{"formula": "CH3CH* → CH3C* + H* on Ir(100)", "xc": "r2SCAN+rVV10//rev-vdW-DF2", "remark": "the same calculation in rev-vdW-DF2 missed its lab check", "activation energy from the adsorbed reactant [eV]": 0.14}
{"formula": "the reaction AlHBr2* → AlBr2* + H* on Al-terminated D023-ZrAl3(110)", "xc": "rev-vdW-DF2", "remark": "this method missed its lab check", "activation energy from the adsorbed reactant [eV]": 0.31, "transition-state energy referenced to the vapor-phase reactant [eV]": -2.03}
{"formula": "reaction Rh(CH2CHCH2)(CO)2* → Rh(CH2CHCH)(CO)2* + H* on Si-terminated MnP-type RhSi(011) (axes b < a < c) precovered with 7.6 Cl per nm²", "case": "1.58 nm² of surface per periodic cell", "xc": "optB88-vdW//rev-vdW-DF2", "remark": "the same calculation in rev-vdW-DF2 missed its lab check on clean surfaces' barriers; the layer rearranges into a higher form than its reference, and a lower one may exist; the barrier may be too low, as DFT didn't follow the whole path", "activation energy from the adsorbed reactant [eV]": 1.09, "transition-state energy referenced to the vapor-phase reactant [eV]": 0.01, "difference in gas-referenced transition-state energy between the covered and clean surfaces (covered − clean) [eV]": 1.34}
{"formula": "dissociation of Al(CH3CH(CH2)CH3)3F* into Al(CH3CH(CH2)CH3)2F* and CH3CH(CH2)CH3* on Al/Ir-terminated IrAl(110)", "xc": "r2SCAN+rVV10//rev-vdW-DF2", "remark": "the same calculation in rev-vdW-DF2 missed its lab check; a bond is so stretched that an adsorbate may be little more than its pieces; the path may not begin at the reactant's pose; DFT didn't follow the whole path", "activation energy from the adsorbed reactant [eV]": 0.58}
{"formula": "reaction AlI3* → AlI2* + I* on Al-terminated γ-TiAl(110) precovered with 3.7 CH3CH(CH3)O per nm²", "case": "1.37 nm² of surface per periodic cell", "xc": "rev-vdW-DF2", "remark": "this method missed its lab check on clean surfaces' barriers; the surface itself rearranges; the layer rearranges into a higher form than its reference, and a lower one may exist; it may split as it lands; the saddle has no imaginary mode on a rigid slab; the search may have missed a lower arrangement of the layer; the barrier may be too low, as DFT didn't follow the whole path; an earlier saddle may be higher", "activation energy from the adsorbed reactant [eV]": 0.24}
{"formula": "SiClI* dissociation to SiCl* + I* on the Ti5Si3(0001) surface exposing both Si and Ti", "xc": "r2SCAN+rVV10//rev-vdW-DF2", "remark": "the same calculation in rev-vdW-DF2 missed its lab check; run without spin, with rev-vdW-DF2's change with spin added; the program warned about an electronic state; further bonds break past the saddle", "activation energy from the adsorbed reactant [eV]": 1.12}
{"formula": "splitting of surface-bound SiH2I2 into surface-bound SiH2I and one iodine adatom on the Si termination of C54-TiSi2(111) precovered with CH3 at an areal density of 10.3 nm⁻²", "case": "1.36 nm² of surface per periodic cell", "xc": "optB88-vdW//rev-vdW-DF2", "remark": "the same calculation in rev-vdW-DF2 missed its lab check on clean surfaces' barriers; the surface itself rearranges; the layer rearranges into a lower form than its reference; the layer has a lower arrangement that the search missed; counts from the reactant's rearranged layer; may include a further rebuilding of the surface; the barrier may be too low, as DFT didn't follow the whole path", "activation energy from the adsorbed reactant [eV]": 1.75}
{"formula": "MoF5–F bond-breaking step MoF6* → MoF5* + F* on Si-terminated t-MoSi2(112) with 3.2 N(CH3)2 nm⁻² preadsorbed", "case": "1.24 nm² of surface per periodic cell", "xc": "r2SCAN+rVV10//rev-vdW-DF2", "remark": "the same calculation in rev-vdW-DF2 missed its lab check on clean surfaces' barriers; the saddle is mainly another motion than the bond's breaking", "activation energy from the adsorbed reactant [eV]": 0.57}